DFT results

PBEsol gives La2ScInO (space group P4/mmm, #123) a density of states N(E) averaged over approximately E_F ± 0.2 eV of 0.873 states/eV per atom, a G_Hill of 37.02 GPa, an E_Hill of 95.87 GPa, an elastic constant C11 of 145.6 GPa, an elastic constant C12 of 18.40 GPa and an elastic constant C13 of 61.18 GPa.

BLYP predicts that Ti5Pt3 (space group P-4m2, #115) has a density of states N(E) averaged over approximately E_F ± 0.2 eV of 0.768 states/eV per atom.

PBEsol predicts that MgAsTe (space group Pmn21) has a density of states N(E) averaged over approximately E_F ± 0.2 eV of 0.298 states/eV per atom, an unscreened plasma energy averaged over polarisation directions of 4.452 eV and a directionally averaged resistivity–mean free path product of 21.81 10⁻¹⁶ Ω m².

r2SCAN+rVV10 predicts that MgPt2Ni (space group Cmmm, #65) (shear strain of +6.75% between the [010] and [100] directions) has a density of states N(E) averaged over approximately E_F ± 0.2 eV of 0.626 states/eV per atom, a ⟨v_F⟩ of 4.554 10⁵ m/s, a near-E_F spin polarization of -44.84 %, a max. atomic spin moment m_s of 0.842 μ_B, a strain-induced change in total energy of 22.72 meV atom⁻¹ and a shear stress of 7.635 GPa.

r2SCAN gives full-Heusler MnFe2Si a density of states N(E) averaged over approximately E_F ± 0.2 eV of 0.915 states/eV per atom, a ⟨v_F⟩ of 1.543 10⁵ m/s, a near-E_F spin polarization of 99.41 % and a max. atomic spin moment m_s of 2.881 μ_B.

optB88-vdW gives LaPtSiN (space group P4/nmm, #129) a density of states N(E) averaged over approximately E_F ± 0.2 eV of 0.423 states/eV per atom.

AM05+U gives MgGdPtGe2 (space group I-4m2, #119) a density of states N(E) averaged over approximately E_F ± 0.2 eV of 0.202 states/eV per atom, a near-E_F spin polarization of -8.40 % and a max. atomic spin moment m_s of 6.920 μ_B.

r2SCAN predicts that hexagonal ZrO (space group P-62m) (+3.6% shear strain between [0001] and [1-100]) has a density of states N(E) averaged over approximately E_F ± 0.2 eV of 0.030 states/eV per atom, a strain-induced change in total energy of 7.211 meV atom⁻¹ and a shear stress of 4.981 GPa.

MS1 predicts that 2H-TaS2 (space group P63/mmc, #194) (-3% equibiaxial strain in (0001)) has a density of states N(E) averaged over approximately E_F ± 0.2 eV of 0.701 states/eV per atom.

r2SCAN+D3(BJ) predicts that Nb2AlC (space group R-3m, #166) (-1.5% equibiaxial strain in (0001)) has a density of states N(E) averaged over approximately E_F ± 0.2 eV of 0.593 states/eV per atom, a ⟨v_F⟩ of 4.070 10⁵ m/s, a strain-induced change in total energy of 6.728 meV atom⁻¹ and an average of the two in-plane principal stresses (tension taken as positive) of -5.008 GPa.

r2SCAN predicts that Ni5Al3 (space group Cmmm) (+3% biaxial strain in the (010) plane) has a density of states N(E) averaged over approximately E_F ± 0.2 eV of 0.445 states/eV per atom, a strain-induced change in total energy of 14.25 meV atom⁻¹ and an average of the two in-plane principal stresses (tension taken as positive) of 6.086 GPa.

mBEEF predicts that Si3CSn2 (space group Imm2, #44) (under biaxial strain of +1.5% in the (100) plane, other dimensions fixed) has a density of states N(E) averaged over approximately E_F ± 0.2 eV of 0.119 states/eV per atom.

TM gives Heusler YAg2In a density of states N(E) averaged over approximately E_F ± 0.2 eV of 0.334 states/eV per atom and a ⟨v_F⟩ of 7.197 10⁵ m/s.

HSE12 gives Hf2Mo (space group Cmcm, #63) (+2% [010] uniaxial strain) a density of states N(E) averaged over approximately E_F ± 0.2 eV of 0.708 states/eV per atom, a strain-induced change in total energy of 4.316 meV atom⁻¹ and an applied uniaxial stress (σ > 0 for tension) of 3.494 GPa.

optB86b-vdW predicts that LaTiNiAs2 (space group I-4m2, #119) has a density of states N(E) averaged over approximately E_F ± 0.2 eV of 0.992 states/eV per atom.

HSE06 gives ScAuGe (space group P63mc, #186) (-1% [11-20] uniaxial strain) a density of states N(E) averaged over approximately E_F ± 0.2 eV of 0.221 states/eV per atom, a strain-induced change in total energy of 0.803 meV atom⁻¹ and an applied uniaxial stress (σ > 0 for tension) of -1.359 GPa.

PBEsol predicts that MgYAg2 (space group Fm-3m, #225) has a density of states N(E) averaged over approximately E_F ± 0.2 eV of 0.745 states/eV per atom, a ⟨v_F⟩ of 4.990 10⁵ m/s, a G_Hill of 19.83 GPa, an E_Hill of 54.65 GPa, an elastic constant C11 of 95.62 GPa and an elastic constant C12 of 64.46 GPa.

r2SCAN-L predicts that Zr3S2Se3Te (space group P3m1) has a density of states N(E) averaged over approximately E_F ± 0.2 eV of 0.213 states/eV per atom.

r2SCAN predicts that RhAl (space group P4mm, #99) has a density of states N(E) averaged over approximately E_F ± 0.2 eV of 0.507 states/eV per atom.

LDA gives V6WMo (space group P4/mmm) a density of states N(E) averaged over approximately E_F ± 0.2 eV of 1.322 states/eV per atom.

HSE06 predicts that TiTaMo6 (space group Amm2) has a density of states N(E) averaged over approximately E_F ± 0.2 eV of 0.494 states/eV per atom, a G_Hill of 97.45 GPa, an E_Hill of 259.4 GPa, a ν (Hill average) of 0.331, a polycrystalline longitudinal sound velocity of 6.012 km s⁻¹ and a S-wave velocity of the polycrystalline material of 3.023 km s⁻¹.

OFR2 predicts that MAX-phase Nb2GaC has a density of states N(E) averaged over approximately E_F ± 0.2 eV of 0.438 states/eV per atom.

PBEsol predicts that TiRuAl4 (space group Amm2) has a density of states N(E) averaged over approximately E_F ± 0.2 eV of 0.453 states/eV per atom, a G_Hill of 80.13 GPa, an E_Hill of 200.2 GPa, an unscreened plasma energy averaged over polarisation directions of 3.970 eV, a directionally averaged resistivity–mean free path product of 14.70 10⁻¹⁶ Ω m² and a ν (Hill average) of 0.249.

vdW-DF3-opt2 gives NaSe2F2 (space group C2/m, #12) a density of states N(E) averaged over approximately E_F ± 0.2 eV of 0.084 states/eV per atom.